First-principles data

MgAgCu2 [P4/mmm], on the lattice of MgRhCu2
functional: r²SCAN
mean nearest-neighbour distance: 2.615 Å
average distance from the Ag site to its 12 nearest neighbors: 2.655 Å

trigonal HfN6VW4 [P3m1, #156], fixed HfTi4VN6 cell
functional: r²SCAN
mean nearest-neighbour distance: 2.105 Å
average distance from the W site to its 6 nearest neighbors: 2.148 Å

Cd4SSeTe2 [R3m], +1% biaxial strain in the (0001) plane, other dimensions held
functional: HSE06
mean nearest-neighbour distance: 2.693 Å
minimum first-shell distance around Se: 2.665 Å
longest Se–X distance (X = first-shell neighbor): 2.716 Å

monoclinic Br2CaCl4SbTl [C2, #5], uniaxial ε_[001] = +3%, ε⊥ = 0
functional: r²SCAN
mean nearest-neighbour distance: 2.780 Å
minimum first-shell distance around Sb: 2.668 Å
longest Sb–X distance (X = first-shell neighbor): 2.827 Å

monoclinic I4K2Pb [C2/m, #12], fixed Rb2PbI4 cell
functional: HSE06
mean nearest-neighbour distance: 3.366 Å
average distance from the K site to its 12 nearest neighbors: 4.175 Å

tetragonal C7GeSi6 [I-4m2, #119], fixed SnSi6C7 cell
functional: r²SCAN
mean nearest-neighbour distance: 1.923 Å
average distance from the Ge site to its 4 nearest neighbors: 1.983 Å

orthorhombic Al4CuPtY2 [Amm2, #38], fixed Sc2PtCuAl4 cell
functional: r²SCAN
mean nearest-neighbour distance: 2.563 Å
average distance from the Y site to its 13 nearest neighbors: 3.039 Å

L12 Ni3Si, [110]–[001] shear strain: +6.75%
functional: r²SCAN
mean nearest-neighbour distance: 2.392 Å
minimum first-shell distance around Si: 2.392 Å
longest Si–X distance (X = first-shell neighbor): 2.509 Å

orthorhombic CdPbSe4Sn2 [Pmmm, #47], [100]–[010] shear strain: +2.25%
functional: r²SCAN
mean nearest-neighbour distance: 2.926 Å
minimum first-shell distance around Sn: 2.944 Å
longest Sn–X distance (X = first-shell neighbor): 3.020 Å

hexagonal C2GaMo2Ti [P63/mmc, #194], fixed TiMo2AlC2 cell
functional: r²SCAN
mean nearest-neighbour distance: 2.232 Å
average distance from the Ga site to its 12 nearest neighbors: 2.880 Å

rhombohedral N6Ta3TiV2 [R32, #155], fixed TiTa3Nb2N6 cell
functional: r²SCAN
mean nearest-neighbour distance: 2.177 Å
average distance from the V site to its 6 nearest neighbors: 2.167 Å

tetragonal AuCu2In [P4/mmm, #123], fixed AuAg2In cell
functional: r²SCAN
mean nearest-neighbour distance: 2.910 Å
average distance from the Cu site to its 12 nearest neighbors: 2.964 Å

tetragonal Ni2Si2Ta [I4/mmm, #139], fixed HfNi2Si2 cell
functional: r²SCAN
mean nearest-neighbour distance: 2.371 Å
average distance from the Ta site to its 16 nearest neighbors: 2.958 Å

tetragonal NZr2 [I41/amd, #141], (001) biaxial strain, ε∥ = +4.5%, ε⊥ = 0
functional: r²SCAN
mean nearest-neighbour distance: 2.228 Å
minimum first-shell distance around N: 2.228 Å
longest N–X distance (X = first-shell neighbor): 2.370 Å

trigonal HfTa2W3 [P-3m1, #164], fixed TiTa2W3 cell
functional: r²SCAN
mean nearest-neighbour distance: 2.725 Å
average distance from the Hf site to its 8 nearest neighbors: 2.788 Å

Ta2NbTi3C3 [P3m1], on the lattice of Ta2NbMo3C3
functional: r²SCAN
mean nearest-neighbour distance: 2.145 Å
average distance from the Ti site to its 3 nearest neighbors: 2.132 Å

tetragonal AsBaFZn [P4/nmm, #129], fixed SrZnAsF cell
functional: r²SCAN
mean nearest-neighbour distance: 2.539 Å
average distance from the Ba site to its 4 nearest neighbors: 2.558 Å

hexagonal CGe [P63mc, #186], fixed SiC cell
functional: r²SCAN
mean nearest-neighbour distance: 1.884 Å
average distance from the Ge site to its 4 nearest neighbors: 1.886 Å

trigonal ordered In0.75Al0.25P0.25Sb0.75 [P3m1, #156], fixed In3AlPAs3 cell
functional: r²SCAN
mean nearest-neighbour distance: 2.556 Å
average distance from the Sb site to its 4 nearest neighbors: 2.633 Å

hexagonal KSe [P-6m2, #187], fixed RbSe cell
functional: r²SCAN
mean nearest-neighbour distance: 2.978 Å
average distance from the K site to its 6 nearest neighbors: 3.517 Å

tetragonal ordered CdS0.75Se0.25 [I4/mmm, #139], uniaxial ε_[100] = +2%, ε⊥ = 0
functional: r²SCAN
mean nearest-neighbour distance: 2.727 Å
minimum first-shell distance around Cd: 2.682 Å
longest Cd–X distance (X = first-shell neighbor): 2.826 Å

monoclinic AlIn2 [C2/m, #12], fixed In2Sn cell
functional: PBEsol
mean nearest-neighbour distance: 3.140 Å
average distance from the Al site to its 12 nearest neighbors: 3.287 Å

rhombohedral CSnTi2 [R3m, #160], fixed Ti2GaC cell
functional: r²SCAN
mean nearest-neighbour distance: 2.278 Å
average distance from the Sn site to its 13 nearest neighbors: 2.993 Å

In5Ge [Cmmm], on the lattice of In5Sn
functional: r²SCAN
mean nearest-neighbour distance: 3.202 Å
average distance from the Ge site to its 12 nearest neighbors: 3.302 Å

monoclinic Fe3La2Si6Y [C2/m, #12], [100]–[010] shear strain: +2.25%
functional: r²SCAN
mean nearest-neighbour distance: 2.492 Å
minimum first-shell distance around Y: 3.021 Å
longest Y–X distance (X = first-shell neighbor): 3.491 Å

monoclinic Ag2CsH5K2 [C2/m, #12], fixed CsK2Na2H5 cell
functional: PBEsol
mean nearest-neighbour distance: 2.086 Å
average distance from the Ag site to its 5 nearest neighbors: 2.153 Å

Cd3Hg2Se5 [R3m], +1% biaxial strain in the (10-10) plane, other dimensions held
functional: r²SCAN
mean nearest-neighbour distance: 2.677 Å
minimum first-shell distance around Hg: 2.689 Å
longest Hg–X distance (X = first-shell neighbor): 2.695 Å

tetragonal AsBa2 [I4/mmm, #139], (100) biaxial strain, ε∥ = +3%, ε⊥ = 0
functional: PBEsol
mean nearest-neighbour distance: 3.413 Å
minimum first-shell distance around Ba: 3.386 Å
longest Ba–X distance (X = first-shell neighbor): 3.648 Å

orthorhombic AsSbSr [Cmcm, #63], fixed SrBiAs cell
functional: PBEsol
mean nearest-neighbour distance: 3.005 Å
average distance from the Sb site to its 8 nearest neighbors: 3.323 Å

trigonal ordered Ge0.125Si0.875 [P3m1, #156], (10-10) biaxial strain, ε∥ = -1.5%, ε⊥ = 0
functional: r²SCAN
mean nearest-neighbour distance: 2.335 Å
minimum first-shell distance around Ge: 2.350 Å
longest Ge–X distance (X = first-shell neighbor): 2.380 Å

rhombohedral Cl3CsPb [R-3c, #167], fixed CsPbBr3 cell
functional: HSE06
mean nearest-neighbour distance: 3.164 Å
average distance from the Cl site to its 2 nearest neighbors: 2.979 Å

Ti4GeC2P [P-6m2], on the lattice of Hf4GeC2P
functional: r²SCAN
mean nearest-neighbour distance: 2.388 Å
average distance from the Ti site to its 3 nearest neighbors: 2.261 Å